Cd3PbTeSSe2 (space group No. 8) by DFT (r2SCAN) (remark: without LO-TO splitting) => ω_max(Γ) 259 1/cm
Al3Cu2 (space group No. 164), +2% uniaxial strain along [11-20] by DFT (r2SCAN) (remark: without LO-TO splitting) => ω_max(Γ) 360 1/cm